compound	space group	case	method	remark	result
monoclinic Ga2O3	-	Mo atom occupying a Ga lattice site (Mo(Ga)), charge +3, on the Ga site with 4 O at 1.84 to 1.87 Å, atom: O with 1 Mo at 1.75 Å and 2 Ga at 2.20 to 2.21 Å, 1.8 Å from the defect	r²SCAN	-	O Bader charge q (ground state) -1.01 e; Δq_Bader(O) relative to the pristine bulk 0.29 e
ordered Hf0.5Zr0.5O2	Pc, #7	O self-interstitial neighboring a H interstitial defect (O(i)–H(i)), polar orthorhombic phase, Hf and Zr in alternate (001) planes, charge +1, on the O site with 2 Zr at 2.04 to 2.16 Å and 1 Hf at 2.13 Å	r²SCAN	-	Bader effective charge of an individual O atom at a distance of 0.9 Å from the defect center -1.33 e; Bader effective charge of an individual O atom at a distance of 1.6 Å from the defect center -0.71 e; Bader effective charge of an individual Zr atom at a distance of 1.7 Å from the defect center 2.64 e; Bader effective charge of an individual O atom at a distance of 2.1 Å from the defect center -1.34 e; Bader effective charge of an individual Hf atom at a distance of 2.2 Å from the defect center 2.66 e; Bader effective charge of an individual O atom at a distance of 2.7 Å from the defect center -1.34 e
ZnO	-	Au atom occupying a Zn lattice site (Au(Zn)), charge +1	r²SCAN	-	⟨q_Bader⟩ over 2 O atoms at 2.0 Å from the defect centre -1.10 e; ⟨q_Bader⟩ over 2 O atoms at 2.1 Å from the defect centre -1.10 e; Bader effective charge of an individual O atom at a distance of 2.5 Å from the defect center -1.25 e; ⟨q_Bader⟩ over 4 Zn atoms at 3.0 Å from the defect centre 1.27 e; Bader effective charge of an individual Zn atom at a distance of 3.1 Å from the defect center 1.27 e; Bader effective charge of an individual O atom at a distance of 3.3 Å from the defect center -1.27 e
hydroxylated α-Al2O3(0001) surface with 15.3 bridging OH groups per nm²	-	O atom (in CH4AlO; bonded to H and Al; accepting an H bond from O) of the adsorbed product of the step O-AlMe2* + H2O → O-AlMe(OH)* + CH4 (earlier: AlMe3 monomer binds at O-H and loses Me as CH4), coverage 0.73 per nm²	r²SCAN on r²SCAN+rVV10 geometries	the product may have lower forms	ground-state q_Bader(O) -1.47 e; O Bader charge (core-hole state, incl. hole charge) -0.85 e; number of electrons gained by the adsorbate on core-hole formation from Bader analysis, which overestimates the charge transfer 0.12
α-cristobalite SiO2(101) with OSiMe3 and OH coverages of 2.4 and 2.4 nm⁻²	-	O atom (in C2HF3O2; bonded to C, and to Si of the surface) of reacted CF3COOH (turned into C3H4F3O2 (with CH3 from the slab, on Si)), coverage 0.61 per nm²	r²SCAN on r²SCAN+rVV10 geometries	one of several forms of this termination; other products may be lower	ground-state q_Bader(O) -1.39 e; O Bader charge (core-hole state, incl. hole charge) -0.79 e; number of electrons gained by the adsorbate on core-hole formation from Bader analysis, which overestimates the charge transfer 0.32
monoclinic HfO2	-	F atom occupying an O lattice site (F(O)), charge -1, on the O site with 3 Hf at 2.04 to 2.14 Å, atom: O with 3 Hf at 2.02 to 2.12 Å, 2.7 Å from the defect	r²SCAN	-	O Bader charge q (ground state) -1.30 e; Δq_Bader(O) relative to the pristine bulk -0.01 e
clean NiAl(110) slab	-	O atom (bonded to C; O-C 1.16 Å; one of 2 alike) of intact adsorbed Ni(CO)4, coverage 1.08 per nm²	r²SCAN on r²SCAN+rVV10 geometries	partly dissociated, with a bond stretched by over 18%; at best metastable, as a reacted form is lower	ground-state q_Bader(O) -1.15 e; O Bader charge (core-hole state, incl. hole charge) -0.75 e; number of electrons gained by the adsorbate on core-hole formation from Bader analysis, which overestimates the charge transfer 0.98
InGaZnO4	P2/m, #10	Sn atom occupying an In lattice site neighboring an Al atom occupying a Ga lattice site (Sn(In)–Al(Ga)), Ga and Zn ordered in rows, charge +1, on the In site with 6 O at 2.17 to 2.23 Å, atom: O with 1 Al at 1.94 Å, 1 Sn at 2.13 Å and 2 In at 2.27 Å, 1.9 Å from the defect	r²SCAN	-	O Bader charge q (ground state) -1.40 e; Δq_Bader(O) relative to the pristine bulk -0.10 e
monoclinic HfO2(010) between Pt(111) electrodes	-	O atom (bonded to 3 Hf at 2.04 to 2.08 Å; 3.8 Å into the monoclinic HfO2(010) from the electrode's outer plane) in a stack	r²SCAN	one small model of the interface	q_Bader(O) in the ground state -1.32 e; electron gain Δn at the core-hole site (bands within ~1 eV of E_F) 0.00
alpha-quartz GeO2	P3121, #152	F atom occupying an O lattice site (F(O)), charge -1, atom: O with 2 Ge at 1.73 to 1.86 Å, 2.7 Å from the defect	r²SCAN	-	O Bader charge q (ground state) -1.25 e; Δq_Bader(O) relative to the pristine bulk 0.01 e
4H-SiC(0001), with one H on each top Si atom	-	O atom (in ClMoO2; bonded to Mo; one of 2 alike) of the adsorbed product of the step Si-H* + MoO2Cl2 → Si-MoO2Cl* + HCl, coverage 1.02 per nm²	r²SCAN on r²SCAN+rVV10 geometries	the product may have lower forms; less sure, as electrons probably drifted into a level that the hole pulls down	O Bader charge (core-hole state, incl. hole charge) -0.52 e; number of electrons gained by the adsorbate on core-hole formation from Bader analysis, which overestimates the charge transfer 0.45
rutile SnO2	P42/mnm	Ga on Sn's site next to interstitial H, charge 0, atom: O with 1 H at 0.98 Å, 2 Sn at 2.17 Å and 1 Ga at 2.24 Å, 1.0 Å from the defect	r²SCAN	-	O Bader charge q (ground state) -1.30 e; Δq_Bader(O) relative to the pristine bulk -0.01 e